Relaxed structures from a DFT study of the reaction Ti(N(CH3)2)3(Cp)* → Ti(cyclo[CCHCHCHCH])(N(CH3)2)3* + H* on Si-terminated C54-TiSi2(111) precovered with 4.4 I per nm²

They can include metastable forms and reference structures, such as a clean host or a free molecule. Learned potentials proposed many of the starting structures, and made any amorphous part.

A slab (I8Si64Ti32), relaxed in rev-vdW-DF2 with the first 40 atoms held:
104
Lattice="13.9682 0 0 -5.9337 13.0041 0 0 0 27.5" pbc="T T F"
Si 10.981 0.555 6
Si 1.509 2.181 6
Si 6.006 3.806 6
Si 10.502 5.432 6
Si 1.03 7.057 6
Si 5.526 8.683 6
Si -3.946 10.308 6
Si 0.551 11.934 6
Si 8.08 1.548 6.934
Si -1.392 3.174 6.934
Si 3.104 4.799 6.934
Si 7.601 6.425 6.934
Si -1.871 8.05 6.934
Si 2.625 9.676 6.934
Si 7.122 11.301 6.934
Si -2.35 12.927 6.934
Ti 13.449 0.798 7.256
Ti 3.977 2.423 7.256
Ti 8.473 4.049 7.256
Ti -0.999 5.674 7.256
Ti 3.498 7.3 7.256
Ti 7.994 8.925 7.256
Ti -1.478 10.551 7.256
Ti 3.019 12.176 7.256
Ti 6.051 0.165 8.19
Ti 10.548 1.791 8.19
Ti 1.076 3.416 8.19
Ti 5.572 5.042 8.19
Ti 10.068 6.667 8.19
Ti 0.597 8.293 8.19
Ti 5.093 9.918 8.19
Ti -4.379 11.544 8.19
Si 1.948 1.04 8.512
Si 6.445 2.666 8.512
Si 10.941 4.291 8.512
Si 1.469 5.917 8.512
Si 5.965 7.542 8.512
Si -3.506 9.168 8.512
Si 0.99 10.793 8.512
Si 5.486 12.419 8.512
Si 8.494 0.466 9.442
Si 12.995 2.09 9.445
Si 3.533 3.734 9.444
Si 3.04 8.598 9.445
Si 7.499 10.229 9.429
Si 8.016 5.351 9.462
Si -1.445 6.955 9.451
Si -1.956 11.851 9.458
Si 4.315 1.335 9.736
Si 8.82 2.952 9.721
Si -0.633 4.551 9.723
Si 3.855 6.183 9.712
Si 8.332 7.83 9.74
Si -1.131 9.423 9.732
Si 3.378 11.054 9.727
Si 7.874 12.684 9.729
Si 10.937 0.664 10.511
Si 1.415 2.286 10.509
Si 10.466 5.524 10.507
Si -4.038 10.421 10.508
Si 0.497 12.03 10.488
Si 5.963 3.877 10.629
Si 0.958 7.147 10.555
Si 5.457 8.769 10.582
Ti 6.845 1.476 11.111
Ti 11.331 3.14 11.118
Ti 1.826 4.76 11.122
Ti 6.319 6.384 11.143
Ti -3.153 8.017 11.108
Ti 1.329 9.646 11.104
Ti 5.833 11.26 11.141
Ti -3.649 12.894 11.123
Ti -1.071 5.777 11.886
Ti 3.411 7.422 11.879
Ti 13.396 0.909 11.95
Ti 4.003 2.545 12.013
Ti 8.355 4.079 11.993
Ti 7.873 8.982 12.013
Ti -1.521 10.622 11.979
Ti 2.982 12.261 11.978
Si 4.223 5.07 12.164
Si -0.748 8.267 12.201
Si 3.739 9.895 12.157
Si 8.27 11.542 12.213
Si 4.714 0.147 12.251
Si 9.276 1.767 12.27
Si -0.276 3.458 12.275
Si 8.706 6.625 12.298
Si 1.642 2.124 12.841
Si 0.641 11.712 12.836
Si 11.105 0.282 12.881
Si 10.609 5.273 12.858
Si 1.137 6.905 12.925
Si -3.879 10.15 12.864
Si 6.112 4.208 13.236
Si 5.536 8.684 13.153
I 4.635 1.426 14.647
I 9.072 3.115 14.724
I 8.531 7.837 14.711
I 12.73 0.541 14.925
I -2.136 10.326 14.891
I 2.267 11.914 14.865
I 5.71 5.014 15.622
I 4.995 9.075 15.629
